HfO2 (Pca21), Mg on Hf's site, charge -1, spin 1/2, about C1 symmetry, nucleus: O with 3 Hf at 2.05 to 2.14 Å, 2.83 Å from the atom with the most spin by PBEsol on HSE06 geometries (remark: this charge is never the stable one; the electron may be partly the host's own) → isotropic ¹⁷O hyperfine coupling a -1.07 MHz, axial ¹⁷O hyperfine coupling b (A∥ = a + 2b) -3.60 MHz, quadrupole coupling eQVzz/h of ¹⁷O -1.09 MHz, net spin on the atom (in its Voronoi cell) 0.021 electrons